DFT results

ZrAl$_3$ [Pm$\bar{3}$m], antisite Al on the Zr sublattice
functional: RPBE + dilute-defect thermodynamics
remark: not checked against measurements
effective energy of formation of the defect at low temperature, stoichiometric crystal: 1.34 eV

Al6Re [Cmcm], Al vacancy, the 8e Al site
functional: RPBE + dilute-defect thermodynamics
remark: not checked against measurements
effective energy of formation of the defect at low temperature, stoichiometric crystal: 1.87 eV

Al$_3$Ru$_2$ [I4/mmm], antisite Al on the Ru sublattice
functional: r²SCAN + dilute-defect thermodynamics
remark: not checked against measurements
effective energy of formation of the defect at low temperature, stoichiometric crystal: 1.78 eV

AlCu [C2/m], Cu vacancy, the 2a Cu site, cell with β = 125°
functional: r²SCAN + dilute-defect thermodynamics
remark: not checked against measurements
effective energy of formation of the defect at low temperature, stoichiometric crystal: 0.78 eV

Ni$_2$Si [Pnma], Si vacancy
functional: RPBE + dilute-defect thermodynamics
remark: not checked against measurements
effective energy of formation of the defect at low temperature, stoichiometric crystal: 0.91 eV

Al$_3$Pd$_2$ [P$\bar{3}$m1], Al vacancy, the 1a Al site
functional: r²SCAN + dilute-defect thermodynamics
remark: not checked against measurements
effective energy of formation of the defect at low temperature, stoichiometric crystal: 1.90 eV

Ru2Si [Pnma], Ru vacancy, the 4c Ru site whose nearest neighbor is Si at 2.44 Å
functional: r²SCAN + dilute-defect thermodynamics
remark: not checked against measurements
effective energy of formation of the defect at low temperature, stoichiometric crystal: 1.48 eV

TiAl$_3$ [I4/mmm], Al self-interstitial, D022 structure
functional: r²SCAN + dilute-defect thermodynamics
remark: not checked against measurements; a host atom left its site as it relaxed
effective energy of formation of the defect at low temperature, stoichiometric crystal: 2.32 eV

Al3Lu [Pm-3m], Al on Lu's site
functional: r²SCAN + dilute-defect thermodynamics
remark: not checked against measurements
effective energy of formation of the defect at low temperature, stoichiometric crystal: 1.73 eV

CaSi [Cmcm], Ca vacancy
functional: r²SCAN + dilute-defect thermodynamics
remark: not checked against measurements
effective energy of formation of the defect at low temperature, stoichiometric crystal: 1.42 eV

Zr$_2$Si [I4/mcm], Si vacancy
functional: r²SCAN + dilute-defect thermodynamics
remark: not checked against measurements
effective energy of formation of the defect at low temperature, stoichiometric crystal: 2.51 eV

OsSi [Pm$\bar{3}$m], Si self-interstitial
functional: PBEsol + dilute-defect thermodynamics
remark: not checked against measurements; a host atom left its site as it relaxed; may not be converged with the cell's size
effective energy of formation of the defect at low temperature, stoichiometric crystal: 7.01 eV

AlIr [Pm$\bar{3}$m], Al vacancy
functional: PBEsol + dilute-defect thermodynamics
remark: not checked against measurements; may not be converged with the cell's size; defects are too plentiful for the dilute model
effective energy of formation of the defect at low temperature, stoichiometric crystal: 0.08 eV

Os2Al3 [I4/mmm], Os on Al's site, the 4e Al site
functional: r²SCAN + dilute-defect thermodynamics
remark: not checked against measurements; it's magnetic in only some functionals
effective energy of formation of the defect at low temperature, stoichiometric crystal: 2.04 eV

ScAl$_3$ [Pm$\bar{3}$m], Sc self-interstitial, having pushed one Al off its site
functional: r²SCAN + dilute-defect thermodynamics
remark: not checked against measurements; may not be converged with the cell's size
effective energy of formation of the defect at low temperature, stoichiometric crystal: 4.56 eV

Al2Y [Fd-3m], Y on Al's site
functional: r²SCAN + dilute-defect thermodynamics
remark: not checked against measurements
effective energy of formation of the defect at low temperature, stoichiometric crystal: 2.10 eV

RuSi [Pm$\bar{3}$m], antisite Ru on the Si sublattice
functional: r²SCAN + dilute-defect thermodynamics
remark: not checked against measurements
effective energy of formation of the defect at low temperature, stoichiometric crystal: 4.63 eV

Al2La [Fd-3m], La vacancy
functional: r²SCAN + dilute-defect thermodynamics
remark: not checked against measurements
effective energy of formation of the defect at low temperature, stoichiometric crystal: 1.39 eV

Al$_2$Au [Fm$\bar{3}$m], antisite Au on the Al sublattice
functional: r²SCAN + dilute-defect thermodynamics
remark: not checked against measurements
effective energy of formation of the defect at low temperature, stoichiometric crystal: 1.39 eV

RhSi [Pnma], Rh self-interstitial
functional: r²SCAN + dilute-defect thermodynamics
remark: not checked against measurements; may depend on the cell's size
effective energy of formation of the defect at low temperature, stoichiometric crystal: 3.20 eV

Ni$_3$Si [Pm$\bar{3}$m], Si vacancy
functional: r²SCAN + dilute-defect thermodynamics
remark: not checked against measurements; it's magnetic in only some functionals
effective energy of formation of the defect at low temperature, stoichiometric crystal: 2.10 eV